compound  space group  system  functional  remark  result
Os  P6_3/mmc, #194  unsupported (0001) film with a thickness of 0.65 nm, made, 3-monolayer film, J ∥ [11-20], 300 K  PBEsol + non-self-consistent spin-orbit coupling on rescaled r2SCAN geometries  not checked against measurements  ballistic conductance per width (Fermi level shifted by -0.2 eV) 9.84 G₀/nm; ballistic conductance per width (Fermi level shifted by -0.1 eV) 11.3 G₀/nm; ballistic conductance per width (Fermi level shifted by +0.1 eV) 12.4 G₀/nm; ballistic conductance per width (Fermi level shifted by +0.2 eV) 12.5 G₀/nm
bare TiN(100)  -  tricarbonyl(trimethylenemethane)ruthenium adsorbed on a full inhibitor layer of trichloro(propyl)silane (bound by Si(nPr)Cl3 → SiC3H7Cl2* + Cl*; 1.7 per nm²), 1.78 nm² cell  r2SCAN+rVV10  not checked against measurements  molecular adsorption energy (negative if bound) -1.15 eV